First-principles data

Formula  Space group  Method  Computed electronic band gap [eV]
Sr2PtZn6  P-3m1  DFT (r2SCAN)  0.0
Zr5C4N  Immm  DFT (r2SCAN)  0.0
rhombohedral Na4Mn3TaS8  R-3m, no. 166  DFT (r2SCAN)  0.0
tetragonal YRhAu2  P4/mmm, no. 123  hybrid DFT (HSE06)  0.0
Tl2Bi2NpS6  C2/m  r²SCAN+rVV10  1.3
triclinic C16H12BF4FeNO2  P-1, no. 2  r²SCAN+rVV10  2.8
triclinic C11H15N3O3  P-1, no. 2  hybrid DFT (HSE06)  3.8
orthorhombic NiMnPdS4  Imma, no. 74  hybrid DFT (HSE06)  0.0